Calculated properties

With r2SCAN, we obtain for the (010) surface of Y5HfP6 (C2/m) (11.7 Å film) a mean nearest-neighbour (NN) spacing of 2.708 Å, a height difference between the highest and lowest nuclei in the film of 9.857 Å and a closest atom–atom distance of 2.638 Å. With r2SCAN, we obtain for a (110) slab of Ba2SrZn (P4mm, No. 99) (film thickness 5.7 Å) a mean nearest-neighbour (NN) spacing of 3.503 Å, a height difference between the highest and lowest nuclei in the film of 3.251 Å and a closest atom–atom distance of 3.170 Å. Calculations on a (10-11) slab of Au5In2Sb2 (P-3m1, No. 164) (film thickness 13.7 Å) with r2SCAN yield a mean nearest-neighbour (NN) spacing of 2.765 Å, a height difference between the highest and lowest nuclei in the film of 11.92 Å and a closest atom–atom distance of 2.712 Å. Calculations on a (10-10) film of Sc3RhNi2Sn3 (about 13 Å thick (on the ordered crystal's own axes), with Y for the outermost Sc) with PBEsol yield a mean nearest-neighbour (NN) spacing of 2.640 Å, a z_max − z_min of the atomic positions of 11.33 Å and a substituent–host NN distance in the slab of 2.768 Å. Calculations on the (001) surface of FeCo2 (C2/m) (4.0 Å film) with PBEsol yield a mean nearest-neighbour (NN) spacing of 2.318 Å, a height difference between the highest and lowest nuclei in the film of 2.013 Å and a closest atom–atom distance of 2.301 Å. With HSE06, we obtain for a (11-20) slab of AlCdSbSe (R3m, No. 160) (film thickness 19.5 Å) a mean nearest-neighbour (NN) spacing of 2.539 Å, a height difference between the highest and lowest nuclei in the film of 18.04 Å and a closest atom–atom distance of 2.357 Å. Calculations on a (100) slab of Al2Ga2InP5 (I-4m2, No. 119) (film thickness 3.9 Å) with PBEsol yield a mean nearest-neighbour (NN) spacing of 2.312 Å, a height difference between the highest and lowest nuclei in the film of 3.150 Å and a closest atom–atom distance of 2.286 Å. With r2SCAN, we obtain for a (110) slab of Ni3Si4Ti2 (Cmce, No. 64) (film thickness 4.7 Å) a mean nearest-neighbour (NN) spacing of 2.316 Å, a height difference between the highest and lowest nuclei in the film of 3.716 Å and a closest atom–atom distance of 2.197 Å. With PBEsol, we obtain for a (110) film of Cs2Rh2NiS4 (about 8 Å thick (on the ordered crystal's own axes), with Te for the outermost S) a mean nearest-neighbour (NN) spacing of 2.530 Å, a z_max − z_min of the atomic positions of 7.319 Å and a substituent–host NN distance in the slab of 2.477 Å. Calculations on a (100)-oriented film of CaCuRuSi2 (thickness ≈ 8 Å, La substituted for the outermost Ca) with PBEsol yield a mean nearest-neighbour (NN) spacing of 2.444 Å, a z_max − z_min of the atomic positions of 6.454 Å and a substituent–host NN distance in the slab of 2.913 Å. With r2SCAN, we obtain for a (010) slab of Al2Ba3GeSi (Imm2, No. 44) (film thickness 12.5 Å) a mean nearest-neighbour (NN) spacing of 2.938 Å, a height difference between the highest and lowest nuclei in the film of 10.48 Å and a closest atom–atom distance of 2.519 Å. Calculations on the (110) surface of Pt5NiCu4 (P4/mmm) (3.8 Å film) with PBEsol yield a mean nearest-neighbour (NN) spacing of 2.558 Å, a height difference between the highest and lowest nuclei in the film of 1.972 Å and a closest atom–atom distance of 2.495 Å. With r2SCAN, we obtain for a (110) slab of CHf2Ni (Cmcm, No. 63) (film thickness 16.4 Å) a mean nearest-neighbour (NN) spacing of 2.276 Å, a height difference between the highest and lowest nuclei in the film of 15.88 Å and a closest atom–atom distance of 2.076 Å. Calculations on a (010) slab of AlCu (P21/m, No. 11) (film thickness 11.9 Å) with r2SCAN yield a mean nearest-neighbour (NN) spacing of 2.482 Å, a height difference between the highest and lowest nuclei in the film of 10.11 Å and a closest atom–atom distance of 2.431 Å. Calculations on a (010) slab of MoNbP3Ta (Amm2, No. 38) (film thickness 4.9 Å) with r2SCAN yield a mean nearest-neighbour (NN) spacing of 2.460 Å, a height difference between the highest and lowest nuclei in the film of 3.775 Å and a closest atom–atom distance of 2.267 Å. With r2SCAN, we obtain for a (010) slab of AlCu6Zn5 (Cmmm, No. 65) (film thickness 12.6 Å) a mean nearest-neighbour (NN) spacing of 2.512 Å, a height difference between the highest and lowest nuclei in the film of 10.48 Å and a closest atom–atom distance of 2.479 Å.